First-principles data

triclinic MnSO<sub>4</sub>F (P-1) was studied in r2SCAN+U, where its calculated least direct gap equals 1.43 eV.